First-principles data

When CdAl2O4 (Imma) (+3% biaxial strain in the (001) plane) is calculated with r²SCAN, the V/N is 10.9 Å^3/atom.

When layered LiCrO$_2$ (R-3m) (-1.6% uniaxial strain along [0001]) is calculated with GGA-PBEsol (remark: not the ground state), the magnetic moment is 0.75 μB/atom.

When Hg$_2$Cd$_2$STe$_3$ (Pmmm) is calculated with GGA-PBEsol, the near-Fermi-level density of states (DOS, window half-width ≈ 0.2 eV) is 0.360 states/eV per atom.

We ran r2SCAN+rVV10 on C16H20S2 (P-1) and found that its formation energy from the elements is -0.11 eV atom⁻¹.

We ran r²SCAN on ilmenite CdSnO$_3$ (R-3) (-1.2% uniaxial strain along [1-100]) (remark: doubtful) and found that its directionally averaged hole effective mass (harmonic mean) is 2.624 m_e.

We ran r²SCAN on Ta$_2$MoWSi$_2$C$_6$ (Cm) (+2.4% biaxial strain in the (001) plane) and found that its longest center-to-vertex distance in the Mo coordination polyhedron is 2.165 angstrom and its lattice strain Δd/d$_0$ of the (001) planes is -2.134 %.

When Co$_4$Cu$_3$Al (Cm) is calculated with GGA-PBEsol, the calculated bandgap is 0.00 eV.

When Fe2PtNi4 (Imm2) is calculated with EAM (force field), the G$_{VRH}$ is 57.06 GPa, the E$_{VRH}$ is 153.8 GPa, the Hill-averaged Poisson ratio is 0.347, the longitudinal wave velocity of the polycrystalline aggregate is 4.664 km s⁻¹, the shear sound speed (polycrystalline) is 2.255 km s⁻¹ and the elastic-constant Debye temperature T$_D$ is 334.8 K.